Computed values

r²SCAN+rVV10 predicts that CuC4H4O4·H2O [Pmn21] has a D_calc of 2.35 g/cm^3, a formation energy with respect to competing phases of 114 meV atom⁻¹ and an energy of cohesion of 4.70 eV atom⁻¹. r²SCAN+rVV10 predicts that rock-salt silicon monotelluride has a D_calc of 5.42 g/cm^3, an energy of cohesion of 3.41 eV atom⁻¹ and a density of states at the Fermi level of 0.207 per eV per atom. r²SCAN gives Ag4CdGe2S7 [Cc] a D_calc of 4.78 g/cm^3, a formation energy with respect to competing phases of 4 meV atom⁻¹ and an energy of cohesion of 3.31 eV atom⁻¹. r²SCAN gives MgBeTe2 [Pna21] a D_calc of 4.31 g/cm^3, a formation energy with respect to competing phases of 37 meV atom⁻¹ and an energy of cohesion of 3.24 eV atom⁻¹. r²SCAN predicts that LaOsSi2 [P21/m] has a D_calc of 8.29 g/cm^3, a formation energy with respect to competing phases of -34 meV atom⁻¹, an energy of cohesion of 6.14 eV atom⁻¹ and a density of states at the Fermi level of 0.37 per eV per atom. r²SCAN predicts that TmGaAl [P-62m] (spin-unpolarized) has a D_calc of 7.48 g/cm^3 and a density of states at the Fermi level of 0.495 per eV per atom. r²SCAN predicts that K2NiF4-type Sr2ZrO4 has a D_calc of 5.07 g/cm^3 and an energy of cohesion of 6.33 eV atom⁻¹. r²SCAN predicts that dibarium titanate [I4/mmm] has a D_calc of 5.99 g/cm^3, a formation energy with respect to competing phases of 15 meV atom⁻¹ and an energy of cohesion of 6.15 eV atom⁻¹. As measured, Ba2TiO4 (P21/c) has a density of 5.3 g/cm³ (pycnometric). r²SCAN+rVV10 predicts that Na2PtTe2 [Cmc21] has a D_calc of 6.16 g/cm^3, a formation energy with respect to competing phases of 24 meV atom⁻¹ and an energy of cohesion of 3.46 eV atom⁻¹. r²SCAN gives AgHg2AlS4 [I-42m] a D_calc of 5.86 g/cm^3, a formation energy with respect to competing phases of 22 meV atom⁻¹ and an energy of cohesion of 2.96 eV atom⁻¹. r²SCAN gives RbScO2 [R-3m] a D_calc of 4.60 g/cm^3, a formation energy with respect to competing phases of -22 meV atom⁻¹ and an energy of cohesion of 5.53 eV atom⁻¹. r²SCAN predicts that LiCa3OsO6 [R-3c] has a D_calc of 5.17 g/cm^3, a formation energy with respect to competing phases of -27 meV atom⁻¹ and an energy of cohesion of 5.52 eV atom⁻¹.